Calculated properties

According to r2SCAN with HSE06 band edges, interstitial O in moganite (SiO2) (C2/c) has a charge-state transition level (+1/0) referenced to the VBM of 1.02 eV, a charge-state transition level (+1/0) under the CBM of 6.75 eV, a charge-state transition level (0/-1) referenced to the VBM of 3.80 eV, a charge-state transition level (0/-1) under the CBM of 3.98 eV, a charge-state transition level (-1/-2) referenced to the VBM of 4.74 eV and a charge-state transition level (-1/-2) under the CBM of 3.04 eV.